Calculated properties

1. reaction Al(CH3CH(CH2)CH3)2(dmap)* → Al(CH3CH(CH2)CH3)(dmap)* + CH3CH(CH2)CH3* on Al/Cu-terminated η2-CuAl(001) (axes b < c < a), dmap: 1-dimethylamino-2-propoxide: harmonic transition-state theory on r2SCAN+rVV10//rev-vdW-DF2 (remark: the same calculation in rev-vdW-DF2 missed its lab check on barriers) log10 of the forward rate coefficient in s⁻¹ at 200 °C 9.6, log10 of the forward rate coefficient in s⁻¹ at 300 °C 10.1, log10 of the forward rate coefficient in s⁻¹ at 400 °C 10.5, log10(k_rev/s⁻¹) at 300 °C, per site at unit coverages 8.0, base-10 logarithm of the reactive sticking coefficient at 300 °C 0.0
2. body-centered tetragonal niobium dioxide in I4_1/a, Li at an interstitial site: DD-RSH-CAM (remark: a lower state may be missing; this method missed its lab check) highest thermodynamically stable charge state 1 e, lowest stable charge state q 0.00 e
3. near-interface In_As in the HfO2/In-terminated InAs(001) system, 8.2 Å into the InAs from interface 1, the upper cation-terminated (001) face of InAs against HfO2, at a site bonded to 4 In, Fermi level at the VBM of InAs, against tetragonal In and grey As: HISS (remark: one site in one model; a hybrid's energy for a metal is a doubtful reference; not checked against measurements) defect formation energy in charge state +1 2.42 eV, defect formation energy in charge state 0 2.74 eV, defect formation energy in charge state -1 3.40 eV, defect formation energy in charge state -2 4.42 eV
4. MgO in Fm-3m, N on O's site next to a vacancy of Mg, charge +1, spin 1, about Cs symmetry, nucleus: O with 5 Mg at 1.98 to 2.07 Å, 2.54 Å from the atom with the most spin, mean of 2 alike: HSE06 ¹⁷O principal hyperfine coupling constant (smallest in magnitude) -4.07 MHz, intermediate-magnitude principal value of the ¹⁷O hyperfine tensor -4.31 MHz, ¹⁷O principal hyperfine coupling constant (largest in magnitude) -18.4 MHz, core contribution to the ¹⁷O Fermi contact term 3.72 MHz
5. orthorhombic Pt3Ge2 in Cmcm: HSE06 (remark: not checked against measurements; the lattice has imaginary phonons at 295 K in one or more functionals) ballistic-limit conductance per cross-sectional area, current crossing the (111) plane 0.682 ×10¹⁵ S/m², average Sharvin conductance per unit area over all plane orientations 0.578 ×10¹⁵ S/m²
6. PtCl2(CO) + SiHCl3 → PtH(SiCl3)Cl2(CO) (gas phase, oxidative addition): PW6B95-D3(BJ)//ωB97X-D3(BJ) (remark: the same calculation in ωB97M-V missed its lab check on activation energies) ΔH‡ (298 K, singlet path, vs. separated reactants) -33.6 kJ/mol
7. amorphous In-Zn oxide (In:Zn = 1:3), O atom (bonded to 1 In and 3 Zn; 3.47 Å from the defect) at an O vacancy (charge +2; the missing O was bonded to 4 Zn; nearest metals Zn at 1.5 Å, Zn at 1.9 Å, Zn at 2.8 Å, Zn at 2.9 Å and Zn at 3.0 Å): LAK on r2SCAN geometries (remark: such values missed their lab check; a learned potential made the glass; includes a lasting rearrangement of the glass) ¹⁷O QCC (C_Q) 1.49 MHz
8. bare Ru(0001) surface, band of the symmetric Ru-Ti stretch of Ti bonded to two Cl and four Ru (mixed with the symmetric Ti-Cl stretch of Cl bonded to Ru and Ti; one mode per cell) at the reacting site after the step TiCl3* → TiCl2* + Cl* (earlier: TiCl4 dissociates at its bond to Cl), 1.0 nm² cell: rev-vdW-DF2 (remark: the product may have lower forms) bond length averaged over the stretching bonds 2.441 Å
9. Cl_ad on the Si-terminated NiSi2(111) slab already bearing 3.5 CH3 adsorbates per nm², 1.15 nm² cell: rev-vdW-DF2 (remark: this method missed its lab check on clean surfaces) adsorbate binding energy (negative = attractive) -3.54 eV, change in adsorption energy relative to the clean surface (positive = weaker binding) 0.03 eV
10. diamond cubic silicon, S-S pair (S_Si–S_Si), in its lowest form at each charge: DD-r2SCAN (0/+1) charge transition level above the VBM 0.95 eV, dε(+1/0)/dP, referenced to the VBM -10 meV/GPa, pressure coefficient of the (+1/0) transition level relative to the conduction band, as depth below the CBM -7 meV/GPa
11. insertion SnCl4(g) + SiHCl(g) → Sn(SiHCl2)Cl3(g): PBE0-D3(BJ) on a saddle from the learned potential OrbMol-v2 (remark: not checked against measurements; DFT didn't confirm this saddle) singlet transition-state energy without ZPE relative to the free reactants -34.1 kJ/mol
12. H at the coincidence interface of Mo(110) with β-Si3N4(0001), one solute atom per 1.05 nm², matched at 15:2 surface cells, rotated by 19.5°, Si3N4 strained by 3.6% and 1.5%: r2SCAN (remark: this method missed its lab check; an idealized interface, with no sites tried inside the Si3N4; the fracture surfaces are metastable; the parted face has a broken bond, near which the guest sits; includes a transfer of charge that parted faces wouldn't have) change in Griffith work of interfacial separation per solute atom (Rice-Wang, negative if embrittling), solute on the Si3N4 fracture surface -1.24 eV, segregation-induced change in W_sep per unit area (solute staying on the Si3N4 fracture surface) -0.19 J m⁻²
13. gaseous Cr(C6H6)(CO)2, name: (benzene)dicarbonylchromium: ωB97X-D3(BJ) (remark: a ground state's spin is unsure) smallest chromium–carbon internuclear separation (central atom to ligand) 1.898 Å, maximum Cr–C distance (central atom to ligand) 2.215 Å, C–Cr–C angle 98 degrees, C-Cr-C6H6 angle 131 degrees
14. a shorted capacitor of polar (Pca21) Hf0.5Zr0.5O2 (001) on Ti-ended TiN(111) and under Nb-ended NbN(111), 8 cation planes thick, ordered alloy, rock-salt TiN and rock-salt NbN strained to fit the film, abrupt single-domain model, polarization counted from cubic fluorite, polarized toward the top interface: r2SCAN+rVV10 (remark: the same calculation in HSE06 missed its lab check; an electrode reconstructed; electrons in the film probably pin an interface's barrier) conduction-band offset from the electrode Fermi level (P away from the interface) 0.86 eV, conduction-band offset from the electrode Fermi level (P toward the interface) 0.32 eV, hole Schottky barrier height with polarization pointing away from the interface 3.73 eV, hole Schottky barrier height with polarization pointing toward the interface 4.27 eV
15. amorphous 3:2:1 indium-gallium-zinc oxide, Ga atom (bonded to 4 O at 1.82 to 1.85 Å), defect-free, quenched sample 6: LAK on r2SCAN geometries (remark: such values missed their lab check; a learned potential made the glass) ⁷¹Ga quadrupolar coupling constant C_Q 15.8 MHz
16. monoclinic IGZO in P2/m, vacancy-N pair (Vac_In–N_O), Ga and Zn ordered in rows, charge -1, spin 1/2, on the In site with 6 O at a mean 2.19 Å and the O site with 1 Ga and 3 In at a mean 2.15 Å, about C1 symmetry, nucleus: In with 5 O at 2.10 to 2.27 Å and 1 N at 2.23 Å, 2.23 Å from the atom with the most spin: HSE06 (remark: this charge is never the stable one; the isotropic part lacks core polarization) principal ¹¹⁵In hyperfine coupling constant of smallest magnitude -119 MHz, A(¹¹⁵In) principal value (second largest in magnitude) -126 MHz, A(¹¹⁵In) principal value (largest in magnitude) -133 MHz
17. H interstitial near the amorphous Y2O3/amorphous SiO2 interface, 3.7 Å into the amorphous Y2O3 from interface 1, bonded to 1 O at charge +1, bonded to 3 Y at charge -1: HSE06 (remark: one site in one model; a metastable level; includes a wider rearrangement of the stack; the H stays a proton, with its electrons on the stack's own atoms; its depth differs with its charge; this method missed its lab check) defect level (+1/0) above E_V of a-Y2O3 4.44 eV, E_c − E(+1/0), amorphous Y2O3 0.71 eV, defect level (+1/0) above E_V of a-SiO2 6.00 eV, E_c − E(+1/0), amorphous SiO2 1.48 eV, defect level (0/-1) above E_V of a-Y2O3 1.57 eV, E_c − E(0/-1), amorphous Y2O3 3.59 eV
18. reaction Ni(cyclo[C(CHCH3)CHCHCHCH])* → Ni* + cyclo[C(CHCH3)CHCHCHCH]* on Ni-terminated δ-Ni2Si(100) (axes b < a < c) precovered with 15.3 Si per nm², 1.05 nm² cell: harmonic transition-state theory on r2SCAN+rVV10//rev-vdW-DF2 (remark: the same calculation in rev-vdW-DF2 missed its lab check on clean surfaces' barriers; the saddle has no imaginary mode on a rigid slab; DFT didn't follow the whole path; the saddle is mainly another motion than the bond's breaking) log10 of the forward rate coefficient in s⁻¹ at 200 °C 4.3, log10 of the forward rate coefficient in s⁻¹ at 300 °C 5.7, log10 of the forward rate coefficient in s⁻¹ at 400 °C 6.7, log10(k_rev/s⁻¹) at 300 °C, per site at unit coverages 5.8
19. the reaction RuCp2* → Ru(cyclo[CCHCHCHCH])(Cp)* + H* on Al-terminated RuAl(100) precovered with 14.9 Al per nm², 1.61 nm² cell: optB88-vdW//rev-vdW-DF2 (remark: the same calculation in rev-vdW-DF2 missed its lab check on clean surfaces' barriers; the layer is metastable; DFT didn't follow the whole path; it binds differently on the clean surface) TS energy shift, covered minus clean surface, gas-referenced -0.13 eV
20. diffusion of the O self-interstitial along the (01-12) twin boundary in corundum Al2O3, charge 0: DD-PBE0 (remark: the same calculation in r2SCAN missed its lab check) E_m along [2-1-10] 2.18 eV, E_m along [01-1-1] 1.06 eV, excess migration barrier over bulk for the easiest direction -0.60 eV, migration barrier in the easiest direction minus the bulk's, plus the segregation energy -1.42 eV
21. ordered Hf0.5Zr0.5O2 in Pc, N-Al pair (N_O–Al_Zr), polar orthorhombic phase, Hf and Zr in alternate (001) planes, charge +1, spin 1/2, on the O site with 1 Hf and 2 Zr at a mean 2.11 Å, about C1 symmetry, nucleus: O with 1 N at 1.41 Å, 1 Zr at 2.16 Å and 1 Hf at 2.26 Å, 1.41 Å from the atom with the most spin: PBEsol on HSE06 geometries Fermi contact hyperfine coupling a_iso of ¹⁷O -2.28 MHz, ¹⁷O dipolar hyperfine coupling T (A∥ = a_iso + 2T) -20.0 MHz, e²qQ/h for ¹⁷O -10.9 MHz, Voronoi spin population of the atom 0.113 electrons
22. gas-phase ion-pair formation e⁻ + Zr(NCO)(NMe2)3 → Zr(NCO)(NMe2)2⁻ + NMe2⁺ (rearranged) + e⁻: B2GP-PLYP-D3(BJ)//ωB97X-D3(BJ) (remark: not checked against measurements) 0 K thermochemical limit for the reaction 9.20 eV
23. monoclinic zirconium oxide in P2_1/c, Ti-C pair (Ti_Zr–C_O), charge +1, spin 1/2, on the O site with 3 Zr at a mean 2.09 Å, about C1 symmetry, nucleus: O with 1 C at 1.37 Å, 1 Ti at 2.06 Å and 2 Zr at 2.38 to 2.61 Å, 1.37 Å from the atom with the most spin: HSE06 (remark: this charge is never the stable one) Fermi contact hyperfine coupling a_iso of ¹⁷O -15.4 MHz, ¹⁷O dipolar hyperfine coupling T (A∥ = a_iso + 2T) -19.4 MHz, e²qQ/h for ¹⁷O -6.64 MHz, quadrupole asymmetry parameter 0.15, Voronoi spin population of the atom 0.118 electrons, s-orbital spin population in the atom's PAW sphere 0.002 electrons
24. tetragonal ordered AlSb0.5As0.5 in P-4m2, Co dopant on an Al site, an ordered alloy: r2SCAN+rVV10 cobalt Bader net charge at a total defect charge of 0 0.38 e, cobalt Bader net charge at a total defect charge of -1 0.44 e
25. hexagonal lanthanum(III) oxide, vacancy-Al pair (Vac_O–Al_La), charge -1, at a 4-fold site of O, C1 but nearly Cs symmetry: PBEsol at r2SCAN's lattice mean separation of the defect's aluminum atom from 3 neighbouring oxygen atoms 1.867 Å
26. the reaction Rh(EtCp)(CO)2* → Rh(cyclo[C(CHCH3)CHCHCHCH])(CO)2* + H* on Rh(111) precovered with 1.3 (EtCp) per nm², 1.57 nm² cell: RPBE//rev-vdW-DF2 (remark: the clean surface's value is doubtful) TS energy shift, covered minus clean surface, gas-referenced 0.35 eV
27. amorphous GaZnO_x (Ga/Zn = 1/5), O atom (neighbours Ga at 2.03 Å (which has 5 O), Zn at 2.03 Å (4 O), Zn at 2.07 Å (4 O), Zn at 2.12 Å (4 O)), defect-free, quenched sample 6, 1 eV broadening, energy scale calibrated to ZnO's measured peak: LAK with a full core hole on r2SCAN geometries (remark: not checked against measurements; a learned potential made the glass) σ_peak of the O K-edge absorption (single peak) 1.26 Mb
28. anatase TiO2 with 1 B for Ti and 1 F for O in 16 formula units, lowest arrangement found, stress-free, space group P1, the ideal anatase cell's axes a ≤ b: r2SCAN+rVV10 (remark: not checked against measurements; the cell is polar, so this may be a frozen ferroelectric's response; includes local shifts around the defects) ionic contribution to the polarization based on formal charges 11.2 μC cm⁻²
29. a 6-atom Zn cluster on W(110), with half a layer of O in threefold hollows (2×1), unreacted with the surface: r2SCAN+rVV10 (remark: this method missed its lab check; a larger cell may hold a lower, longer shape; the flat form isn't level) ΔE(upright or heaped − flat-lying) 0.21 eV
30. amorphous InZnO_x (In/Zn = 1/5), O atom (bonded to 2 In and 3 Zn; 3.84 Å from the defect) at an O vacancy holding one H (charge -1; as H on metal; the missing O was bonded to 2 In and 2 Zn; nearest metals Zn at 1.8 Å, In at 2.3 Å, In at 2.4 Å, Zn at 2.7 Å and Zn at 3.6 Å): HSE06 on r2SCAN geometries (remark: such values missed their lab check; a learned potential made the glass; it may ionize in a larger cell; metals trap two of the electrons, and in HSE06 such forms are almost never as stable as charge +1) ¹⁷O QCC (C_Q) 1.61 MHz
31. 4H-silicon carbide, Pt dopant on a Si site, 4H polytype, charge +1, spin 1/2, on the hexagonal site of Si, about Cs symmetry, nucleus: Pt with 4 C at 2.01 to 2.07 Å, part of the defect and with the most spin: PBEsol on HSE06 geometries Voronoi spin population of the atom 0.273 electrons
32. amorphous Ga-Zn oxide (Ga:Zn = 2:1), Ga atom (bonded to 5 O at 1.89 to 1.98 Å), defect-free, quenched sample 3: LAK on r2SCAN geometries (remark: such values missed their lab check; a learned potential made the glass; the sign means little, as η is near 1) ⁷¹Ga quadrupolar coupling constant C_Q 7.2 MHz